{"compound": "tetragonal Fe2B", "space_group": "I4/mcm", "system": "(211) surface", "method": "r²SCAN", "surface energy [J/m2]": 2.64}